Ru(0001) (clean surface), reaction [C2H3O2]* + CoCp2 → C5H5* + [C2H3O2]Co(C5H5)* (CoCp2 = bis(cyclopentadienyl)cobalt) at a full inhibitor layer of acetic acid (bound by AcOH → C2H3O2* + ½ H2; 7.6 per nm²), 1.57 nm² cell, gas at 10 Pa by transition-state theory on r2SCAN+rVV10 (remark: not checked against measurements; from a constrained structure, not a true saddle; with estimated vibrations) → Arrhenius parameter E_a for the rate constant from the adsorbed state at 250 °C 4.67 eV, log10 of the prefactor of the reaction from the adsorbed state in s⁻¹ at 250 °C 11.7, base-10 logarithm of the unimolecular rate constant from the adsorbed state in s⁻¹ at 250 °C -33.3, lg of the reactive collision probability at the surface at 250 °C -47.3
W(110) (clean surface), reaction MoCl5 → MoCl5* (between the inhibitors) at a full inhibitor layer of butanethiol (bound by BuSH → C4H9S* + ½ H2; 6.1 per nm²), less one molecule per cell,, 1.48 nm² cell, gas at 10 Pa by transition-state theory on optB88-vdW//r2SCAN+rVV10 (remark: not checked against measurements; from a constrained structure, not a true saddle; the adsorbed precursor is ionized, so this holds only at about one per cell; the inhibitors move aside, over an unknown barrier; the reference layer relaxed to a lower form; the top may be a constrained point on the way into the layer; with estimated vibrations) → Arrhenius parameter E_a for the rate constant from the adsorbed state at 400 °C 0.75 eV, base-10 logarithm of the unimolecular rate constant from the adsorbed state in s⁻¹ at 400 °C 6.5
amorphous HfO2 with 6.7 OH per nm², reaction O-H* + HfCp(NMe2)3 → O-Hf(C5H5)(NMe2)2* + HNMe2 (HfCp(NMe2)3 = (cyclopentadienyl)tris(dimethylamido)hafnium) at a full inhibitor layer of 1,2,4-triazole (bound by triazole + OH* → C2H2N3* + H2O; 4.2 per nm²), less one molecule per cell,, 1.19 nm² cell, gas at 10 Pa by transition-state theory on HSE06-D3(BJ)//r2SCAN+rVV10 (remark: not checked against measurements; a surface atom is drawn up, over an unknown barrier; from a constrained structure, not a true saddle; one patch of a glass that a learned potential made; the top may be a constrained point on the way into the layer; with estimated vibrations) → Arrhenius parameter E_a for the rate constant from the adsorbed state at 250 °C 1.37 eV, base-10 logarithm of the unimolecular rate constant from the adsorbed state in s⁻¹ at 250 °C -4.0, log k_b (base 10, backward reaction, s⁻¹) at 250 °C 2.4, lg of the reactive collision probability at the surface at 250 °C -13.3
O-covered TiN(111) (1 ML O in the sites the next N layer would occupy), 1/3 of the O carrying H, reaction O-H* + HfCl4 → O-HfCl3* + HCl at a full inhibitor layer of 3-hexyne (bound by hexyne + H* → C6H11*; 3.1 per nm²), 1.62 nm² cell, gas at 10 Pa by transition-state theory on optB88-vdW//r2SCAN+rVV10 (remark: not checked against measurements; from a constrained structure, not a true saddle; the true top may be higher; with estimated vibrations) → Arrhenius parameter E_a for the rate constant from the adsorbed state at 250 °C 1.60 eV, base-10 logarithm of the unimolecular rate constant from the adsorbed state in s⁻¹ at 250 °C -4.5, lg of the reactive collision probability at the surface at 250 °C -16.7
amorphous SiO2 film surface with an areal OH density of 4.1/nm², reaction [C8H18O3P]* + Mo(CO)6 → [C8H18O3P]Mo(CO)5* + CO at a full inhibitor layer of octylphosphonic acid (bound by OctPO3H2 + OH* → PC8H18O3* + H2O; 4.1 per nm²), less one molecule per cell,, 1.45 nm² cell, gas at 10 Pa by transition-state theory on HSE06-D3(BJ)//r2SCAN+rVV10 (remark: not checked against measurements; an unconfirmed saddle; one patch of a glass that a learned potential made; the reference layer relaxed to a lower form; the slab has a lower form; with estimated vibrations) → Arrhenius parameter E_a for the rate constant from the adsorbed state at 250 °C 2.05 eV, base-10 logarithm of the unimolecular rate constant from the adsorbed state in s⁻¹ at 250 °C -7.7, log k_b (base 10, backward reaction, s⁻¹) at 250 °C 8.4, lg of the reactive collision probability at the surface at 250 °C -20.2